DFT results

At the r2SCAN level, the (101) InPdCa surface (Pnma) (remark: on (101), with the saddle 0.54 eV below the gas) shows a barrier to splitting gaseous H2S in r2SCAN of 0.00 eV.
According to r2SCAN, the (001) Pd6TaCa surface (P4/mmm) (remark: on the Pd side of (001), with the saddle 0.52 eV below the gas) has a barrier to splitting gaseous H2S in r2SCAN of 0.00 eV.